First-principles data

Li5Mg7Fe4 (space group R3m) / PBE / unit-cell edge length a 9.167 angstrom / unit cell dimension c 11.24 angstrom
GaAlN2 (space group Cm), -0.5% uniaxial strain along [010] / PBEsol / unit-cell edge length a 16.37 angstrom / unit-cell parameter b 3.130 angstrom / unit cell dimension c 5.098 angstrom / ρ_calc 4.757 g/cm3 / mean nearest-neighbour distance 1.902 angstrom / shortest Ga–neighbor distance in the first coordination shell 1.931 angstrom